Simulation summary

an isolated Au adatom on Pt(111) under 3% biaxial compressive strain was studied in r²SCAN+rVV10 (remark: the program warned about an electronic state), where its distance to the nearest Pt atom (at the easiest hop's saddle) equals 2.67 Å, its height above the clean surface's outermost atom (at the easiest hop's saddle) equals 2.17 Å, its Bader charge (at the easiest hop's saddle) equals 0.05 e and its magnitude of its Hirshfeld spin moment (at the easiest hop's saddle) equals 0.00 μB.